Computed values

At the HSE06 level, AlPdNiIn in F-43m shows a DOS near E<sub>F</sub> (about ±0.2 eV) of 0.286 states/eV per atom, a mean magnitude of the group velocity on the Fermi surface of 11.60 10⁵ m/s, an arithmetic mean of the Voigt and Reuss shear moduli of 31.69 GPa, an aggregate Young's modulus Y (VRH) of 88.71 GPa, a C<sub>11</sub> of 175.7 GPa and a C<sub>12</sub> of 133.2 GPa.
At the PBEsol level, Mg<sub>2</sub>Sc<sub>3</sub>AlO<sub>8</sub> in R-3m, rhombohedral shows a bulk elastic modulus of 159 GPa.
According to HSE06, Ca<sub>2</sub>InSbO<sub>6</sub> in C2/m, monoclinic has a unit-cell parameter a of 9.682 Å, a lattice parameter b of 5.650 Å, a lattice constant c of 5.607 Å, a calculated density of 5.437 g/cm^3, a mean distance to the closest neighbouring atom of 2.059 Å and a β (conventional cell) of 124.7 °.
According to r²SCAN, ordered Ga<sub>0.25</sub>Al<sub>0.75</sub>P<sub>0.5</sub>As<sub>0.5</sub> in R3m, rhombohedral has a calculated min. direct gap of 1.939 eV.
At the PET-OMat-S (machine-learned potential) level, ScNiGa in P6<sub>3</sub>/mmc, hexagonal shows a formation energy of -0.63 eV atom⁻¹.
According to MS-PBEl, Ga<sub>6</sub>P<sub>3</sub>SbAs<sub>2</sub> in Cm, monoclinic has a formation energy of -0.30 eV atom⁻¹.
According to PBEsol, SnCuLa<sub>3</sub>Se<sub>7</sub> in P6<sub>3</sub> ((0001) plane strained biaxially by +1.2%) has a strain energy of 1.998 meV/atom and a mean in-plane stress (negative in compression) of 1.050 GPa.
According to r²SCAN, Mn<sub>2</sub>Co<sub>3</sub>Al in Cmmm, orthorhombic has a total magnetic moment per atom of 1.35 μ_B/atom.
According to HSE06, CuAgB<sub>2</sub>S<sub>4</sub> in I-4, tetragonal (+2.4% (100) biaxial strain, out-of-plane dimension fixed) has a calculated min. direct gap of 3.191 eV, a strain energy of 12.03 meV/atom and a mean in-plane stress (negative in compression) of 5.028 GPa.
According to LDA, ordered Hf<sub>1.5</sub>Ti<sub>0.5</sub>Pd in P4mm, tetragonal ((001) plane strained biaxially by -2.4%) (remark: doubtful) has a strain energy of 7.396 meV/atom.
At the PBEsol level, ordered Ta<sub>0.5</sub>Nb<sub>0.5</sub>Mo<sub>4</sub> in Cmmm, orthorhombic (remark: doubtful: it relaxed to a cell whose proportions differ from the given one's by over 8%) shows an atomic volume of 15.7 Å^3/atom.
According to LDA, In<sub>3</sub>Al<sub>3</sub>P<sub>5</sub>N in P3m1, trigonal has a formation energy of -0.40 eV atom⁻¹.
According to r²SCAN+rVV10, KYIn<sub>2</sub>Br<sub>6</sub> in R3, rhombohedral has an atomic volume of 35.8 Å^3/atom.
At the HSEsol level, BaAu<sub>2</sub>SiS<sub>3</sub>Se in P1, triclinic shows a calculated min. direct gap of 2.156 eV.
At the r²SCAN+rVV10 level, mercury(II) bromide in P3m1, trigonal shows a lowest ω<sub>opt</sub>(Γ) (< 0 if imaginary) of 12.55 cm-1.
At the PBEsol level, SrSF<sub>6</sub> in C2, monoclinic (remark: without LO-TO splitting) shows a highest-frequency Γ mode without LO–TO splitting of 749 cm-1.